Calculations on tetragonal vanadium germanide V5Ge3 (I4/mcm) with DFT-r2SCAN yield a density of 7.08 g/cm³, an energy above competing phases of -34 meV/atom, a cohesive energy of 4.80 eV/atom and a states at Fermi level of 0.34 per eV per atom. With DFT-r2SCAN, we obtain for triclinic Ge12Si12O47Te (P1) an energy of formation of -2.28 eV per atom.